DFT results

Task: estimate the HSE06 on r2SCAN geometries result for an O atom (bonded to 1 In, 2 Ga and 1 Zn; to 1 In and 2 Ga without the defect; 3.45 Å from the defect) at an O vacancy (charge +2; the missing O was bonded to 2 In and 2 Zn; nearest metals Zn at 2.1 Å, In at 2.3 Å, In at 2.4 Å, Zn at 2.6 Å and Ga at 3.2 Å) in InGaZnO₄ in the amorphous phase (remark: such values missed their lab check; a learned potential made the glass).
Answer: oxygen-17 quadrupolar coupling C_Q -3.16 MHz